## ordered Ga0.25Al0.75GeAsO6 (110) surface (Pmm2, orthorhombic)
HSE06, as a correction to r2SCAN+rVV10 results
ionisation energy by HSE06: 9.54 eV
electron affinity by HSE06 at the most stable face: 5.73 eV

## Sc2FeGe2 (C2/m)
r2SCAN meta-GGA results
volume: 17.5 Å³ per atom

## Al5Mo7N14 (401) surface (Cmcm, orthorhombic)
r2SCAN meta-GGA results
surface energy: 2.79 J/m²

## NiGeTe (P213), (210) surface, no spin
r2SCAN meta-GGA results
work function: 4.66 eV